According to HISS+SOC, Cd$_{4}$Zn$_{2}$Se$_{5}$Te (space group P3m1) has a volume of 27.5 Å³ per atom.
At the r2SCAN+SOC level, LaRu$_{2}$SiAs (space group I4mm) shows a volume of 18.2 Å³ per atom.
At the DFT (PBEsol) level, Sc$_{3}$GaN (space group Pm$\bar{3}$m) shows a formation energy of -1.26 eV per atom.
According to r2SCAN meta-GGA, ordered Sn$_{0.125}$Ge$_{0.125}$Si$_{0.75}$ (space group Pmm2) (remark: without LO-TO splitting) has a highest zone-center phonon of 483 cm⁻¹.
According to r2SCAN meta-GGA, Ca2LaTaO6 (space group C2/m) has a hole mass (harmonic mean over directions) of 2.273 m_e.
According to HSE06 hybrid DFT, ordered CaSn$_{2}$Se$_{2.5}$S$_{0.5}$ (space group Cmmm) has a formation energy of -0.99 eV per atom.
At the r2SCAN meta-GGA level, Cd$_{2}$InBiO$_{6}$ (space group R3) shows a lowest optical phonon at the zone centre (negative if imaginary) of 96.19 cm⁻¹.
According to r2SCAN meta-GGA, lithium tetrathioantimonate (space group P$\bar{4}$3m) (+1% biaxial strain in the (001) plane) (remark: without LO-TO splitting) has a highest zone-center phonon of 394 cm⁻¹.
At the DFT-LDA level, HfNbRuZn (space group I4/mmm) shows a density of states within about 0.2 eV of the Fermi level of 0.718 states/eV per atom.
According to GFN1-xTB (tight binding), InGa2AlP4 (space group P-42m) (+0.5% biaxial strain in the (001) plane) has an energy relative to the unstrained cell of 0.349 meV/atom and a mean in-plane stress, positive in tension of 0.488 GPa.
At the DFT-LDA level, Ta$_{2}$Ni$_{3}$Ir (space group R$\bar{3}$m) shows a formation energy of -0.36 eV per atom.
According to MN12-SX, IrCuAl$_{2}$ (space group Cmme) has a calculated band gap of 0.00 eV.